Computed values

GdHg5 [Cmmm] was studied in r2SCAN meta-GGA, where its mean energy of a set of vacancies equals 0.44 eV.
Within rev-vdW-DF2, SbPO4 [P21/m] is found to have a density of 4.38 g/cm³ and an energy above competing phases of -70 meV/atom. As measured, SbPO4 (P21/m) has a density of 4.45 g/cm³ (X-ray density).
cubic Zn₂PdMg [Fm-3m] was studied in r²SCAN+rVV10, where its net magnetic moment equals 0.00 μB per atom.
Within learned potential, on a structure that it relaxed and DFT didn't, monoclinic Rh₃Ca₂Si₅(001) surface [C2/c] is found to have an adsorption energy of H by a learned potential, on a structure that it relaxed and DFT didn't of -0.29 eV, an adsorption energy of CO by a learned potential, on a structure that it relaxed and DFT didn't of -1.34 eV and an adsorption energy of H less that of CO by a learned potential, on a structure that it relaxed and DFT didn't of 1.05 eV.
Within r2SCAN meta-GGA, the (100) surface of MnFe4Si3 [Amm2] is found to have a surface energy of 1.83 J/m².
Within r2SCAN meta-GGA, a (10-14)-oriented surface of rhombohedral NaBiS₂ (sodium bismuth disulfide) [R-3m] is found to have a surface energy of 0.28 J/m².
Within r²SCAN+rVV10, the (11-20) surface of 24R-SiC [R3m] is found to have a semilocal electron affinity of 4.12 eV and a semilocal ionisation energy of 6.18 eV. As measured, SiC (4H, P63mc) has an electron affinity of 3.2 eV. As measured, SiC (phase not stated) has an ionisation energy of 6.5 eV (approximate value).
Within DFT (PBEsol), orthorhombic InNb₄Ti [Cmmm] is found to have a net magnetic moment of 0.00 μB per atom.
Ti(CO3)2 [R-3] was studied in r²SCAN+rVV10, where its net magnetic moment equals 0.00 μB per atom.
monoclinic SnPbO₄ [P2/c] was studied in r2SCAN meta-GGA, where its volume equals 12.8 Å³ per atom.
Within HSE06, as a correction to r²SCAN+rVV10, rhombohedral GaCdAsS(11-20) surface [R3m] is found to have an ionisation energy by HSE06 of 5.65 eV and an electron affinity by HSE06 at the most stable face of 4.06 eV.
Within r²SCAN+rVV10, tetragonal Ni₄SrAs₂ [P4₂/mnm] is found to have a volume of 14.6 Å³ per atom.
hexagonal Be₃SrO₄ [P-62c] was studied in HSE06 hybrid DFT, where its computed band gap equals 5.75 eV.
monoclinic InNbO₄ (indium orthoniobate) [C2/m] was studied in r2SCAN meta-GGA, where its computed band gap equals 3.99 eV.
Within r2SCAN meta-GGA, cubic Ru₄CeSb₁₂ [Im-3] is found to have a density of 8.21 g/cm³, an energy above competing phases of -24 meV/atom, a cohesive energy of 3.91 eV/atom and a states at Fermi level of 0.31 per eV per atom.
Within RPBE, the (114) surface of Pt4Cd3In [I4/mmm] (remark: on (114), next to In and Pt) is found to have a barrier to splitting gaseous N2 in RPBE of 4.61 eV and a transition-state energy for splitting N2 in RPBE of 4.61 eV.
Within r2SCAN meta-GGA, Lu2Ir3Si [R-3m] is found to have a net magnetic moment of 0.00 μB per atom.
Within r2SCAN meta-GGA, rock salt hafnium(III) nitride(100) surface (remark: on (100), O next to Hf, H to Hf and N) is found to have a barrier to splitting adsorbed H2O in r2SCAN of 0.41 eV and a transition-state energy for splitting H2O in r2SCAN of -0.434 eV.
tetragonal EuPm₂ [I4/mmm] was studied in r2SCAN meta-GGA, where its bulk modulus equals 26 GPa.
Within r²SCAN+rVV10, CaHg2Te3 [Cc] is found to have a volume of 32.2 Å³ per atom.
Within r2SCAN meta-GGA, hexagonal Pb₃Au₂Ca₃ [P-62m] is found to have a net magnetic moment of 0.00 μB per atom.
Within QSGW, orthorhombic perovskite strontium zirconium trioxide [Pnma] is found to have a least direct gap by QSGW of 7.21 eV.
Within r²SCAN+rVV10, without spin-orbit coupling, averaged at 300 K, over all directions, monoclinic BiDy₃O₃ [C2/m] is found to have a mean hole mass of 0.28 mₑ.
tetragonal AlHg₂AgSe₄ [I-42m] was studied in r2SCAN meta-GGA, where its formation energy equals -0.49 eV per atom.
Substitutional bismuth on the sulfur site in monoclinic Ga₂Ag₂SeS₃ [C2] was studied in the study of a defect (r²SCAN, against HSE06's band edges), where its defect's formation energy in mid-gap, under the growth that favours it equals 1.76 eV and its defect's formation energy in mid-gap on its cheapest site, under the growth that favours it equals 1.74 eV.
The (102) surface of Ga2SiSe [I-42d] was studied in r²SCAN+rVV10, where its surface energy equals 0.91 J/m².
monoclinic SnCdAg₂Se₃S [Cm] was studied in r2SCAN meta-GGA, where its electronic permittivity by r2SCAN equals 8.82.
Within the study of adsorption in BEEF-vdW (on RPBE's structures), the (111) surface of fluorite-type CoSi2 [Fm-3m] is found to have a spread of the adsorption energy of H over BEEF-vdW's ensemble of 0.07 eV, a spread of the adsorption energy of CO over BEEF-vdW's ensemble of 0.18 eV and a spread of the adsorption energy of H less that of CO over BEEF-vdW's ensemble of 0.13 eV.
Within r²SCAN+rVV10, monoclinic Pb₂P₂Se₆ (lead selenohypodiphosphate) [P2₁/c] is found to have a density of 6.06 g/cm³, an energy above competing phases of -112 meV/atom and a cohesive energy of 3.37 eV/atom. As measured, it has a density of 6.14 g/cm³.
orthorhombic MgH₂ (magnesium dihydride) [Pbca] was studied in r²SCAN+rVV10, where its net magnetic moment equals 0.00 μB per atom.
Within r²SCANh, rhombohedral Sn₁₅RhMg₁₆O₄₈ [R3] (remark: the magnetic order is undecided) is found to have a largest atomic moment of 0.60 μB and a magnetisation of 0.01 T.
Substitutional oxygen on the nitrogen site in monoclinic Ba(SCN)₂ (barium thiocyanate) [C2/c] was studied in the study of a defect in HSE06 (with r²SCAN+rVV10's lattice and size correction), where its defect's acceptor level by HSE06, above the valence-band top equals 3.39 eV, its defect's deepest level by HSE06, from the nearer band edge equals 2.33 eV and its dopant donor level below the conduction-band bottom, by HSE06 equals 2.33 eV.